At the PBE level, Hg3SeTe2 (space group P3m1) shows a ΔEf of -0.17 eV per atom.

According to r2SCAN, HfGe2SiO8 (space group Pm) has a calculated minimum direct band gap of 2.531 eV.